Computed values

- Ag2GaAlTe4 in I-4, temperature: 600, bands: hse06, carriers: electrons, doping: 19: perturbation theory (r2SCAN) electronic dielectric constant supplied to AMSET 8.7
- trimagnesium diantimonide in I-42d, temperature: 300, bands: hse06, carriers: electrons, doping: 19: perturbation theory (r2SCAN) electronic dielectric constant supplied to AMSET 8.4
- orthorhombic diantimony triselenide in Pnma, temperature: 600, bands: hse06, carriers: electrons, doping: 19: perturbation theory (r2SCAN) electronic dielectric constant supplied to AMSET 14.9
- AgGaTe2 in I-42d, temperature: 600, bands: hse06, carriers: holes, doping: 19: perturbation theory (r2SCAN) electronic dielectric constant supplied to AMSET 9.9